Computed values

crystal & theory & remark & reaction enthalpy ΔH_r (298 K) [kJ mol⁻¹] & Gibbs free energy of reaction at 100 °C and 1 bar [kJ mol⁻¹] & Gibbs free energy of reaction at 200 °C and 1 bar [kJ mol⁻¹] & Gibbs free energy of reaction at 300 °C and 1 bar [kJ mol⁻¹] & Gibbs free energy of reaction at 400 °C and 1 bar [kJ mol⁻¹] \\
\hline
bimolecular gas-phase exchange WF₆ + GeH₄ → WHF₅ + GeH₃F & ωB97M-V//ωB97X-D3(BJ) & not checked against measurements & 115.6 & 96.7 & 92.1 & 87.6 & 83.2 \\